Q: What does DFT (r2SCAN) give for MoSi in Pnma?
A: The bare plasma frequency ω_pl is 1.49 eV, the rms Fermi velocity ⟨v_F²⟩^(1/2) is 3.38 ×10⁵ m/s, the product of resistivity and mean free path is 83.1 ×10⁻¹⁶ Ω m², the lowest free-carrier plasma energy is 1.05 eV, the max. plasma freq. is 1.78 eV and the resistivity scaling figure of merit ρλ for the best axis is 58.6 ×10⁻¹⁶ Ω m².